Computed values

crystal & system & theory & remark & final-state energy relative to the neutral passivated site and a hole at the Ge valence-band maximum [eV] \\
\hline
near-interface Ge dangling bond (back bonds: 2 Ge, 1 O) in Al2O3 on Ge(001) & 0.9 Å into the Ge from interface 1, the upper (001) face of Ge against Al2O3, total charge +1, reaction: Ge-H → bare Ge + H in a nearby bond & r2SCAN & one path at one site in one model; the bonds that change differ from those named; an end point may not be fully relaxed; not checked against measurements & 0.87 \\
silicon dangling bond with O_2Ge back-bonds near the interface of a SiO2 layer on Ge(001) & 1.1 Å into the amorphous SiO2 from interface 2, total charge +1, reaction: Si-H → bare Si + H in a nearby bond & HSE06 & one path at one site in one model; this method missed its lab check & 2.25 \\